r²SCAN run on cubic MnNiCuGa in F-43m finished: PDOS(E_F) of manganese 3d orbitals per eV per atom of Mn = 0.41, PDOS(E_F) of nickel 3d orbitals per eV per atom of Ni = 0.46, PDOS(E_F) of copper 3d orbitals per eV per atom of Cu = 0.093, PDOS(E_F) of gallium 4s orbitals per eV per atom of Ga = 0.045, PDOS(E_F) of gallium 4p orbitals per eV per atom of Ga = 0.30
r²SCAN run on MnFeAl2 in Pmm2 finished: average QTAIM atomic volume of Mn = 15.2 Å3, average QTAIM atomic volume of Fe = 16.3 Å3, average QTAIM atomic volume of Al = 11.0 Å3
r2SCAN+rVV10 run on monoclinic Ba₃Ce₂UAs₆ in C2/m finished: E_form = -1.42 eV atom⁻¹
r²SCAN run on Ba2CuAu6Si in R-3m finished: E_form = -0.53 eV atom⁻¹
r²SCAN run on orthorhombic Sc₅Sn₂Ge₂ in Cmce finished: mean interband ε″ (800–2500 nm) = 28
r²SCAN run on Pd5Ag2Au2 in P-1 finished: nearest-neighbour spacing d(Pd–Pd) = 2.78 Å, shortest Pd–Ag bond length = 2.80 Å, shortest Pd–Au bond length = 2.80 Å
r²SCAN run on triclinic SrAuF₆ in P-1 finished: hull distance = 26 meV/atom, atomisation energy per atom = 3.59 eV atom⁻¹, calculated density = 6.24 g/cc, formation energy per atom including spin-orbit coupling = -2.299 eV atom⁻¹
r²SCAN run on monoclinic Mg₅MnSe₆ in C2/m finished: elastic stiffness C46 = -1.5 GPa